DFT results

HSE06 on r²SCAN geometries (VASP) gives Ca substituting for Ga at an intrinsic stacking fault (ISF) on (111) in cubic GaP [No. 216] (defect charge of -1) (remark: not checked against measurements; uncertain by about 0.005 eV from the potential step across the fault) a dopant segregation energy at the site closest to the fault plane, taken from the side of the polar fault with the lower dopant energy, negative values meaning segregation is favored of -0.178 eV.